Simulation summary

| compound | case | theory | result |
|---|---|---|---|
| gaseous Bi(tBu)3 | - | PBE0-D3(BJ) | r(Bi-C) between the central atom and the ligand 2.320 angstrom; central Bi atomic charge from intrinsic atomic orbitals 0.56 e; QTAIM charge on the central Bi 0.83 e |
| gaseous Bi(vinyl)3 | name: trivinylbismuth | ωB97X-D3(BJ) | Bi–C distance (center to ligand) 2.216 angstrom; angle C-Bi-C 95 ° |